First-principles data

| Formula | Case | Theory | Remark | Distance from the attacked Ge to the leaving Se [Å] | Distance from the attacked Ge to the molecule's N [Å] | Distance from the molecule's N to the transferred H [Å] | Distance from the leaving Se to the transferred H [Å] |
|---|---|---|---|---|---|---|---|
| GeSe (amorphous) | reaction Ge-Se + NH3 → Ge-NH2 + H-Se of one molecule with one Ge-Se bond, at one 2.4 Å bond picked as typical, with the attacked Ge bonded to 2 Se and 2 Ge, and the leaving Se to 2 Ge at an angle of 96° to the bond, at the transition state | r²SCAN+rVV10 | a learned potential made the glass; the highest of 2 saddles; the attacked bond doesn't fully break | 3.87 | 1.91 | 4.19 | 1.53 |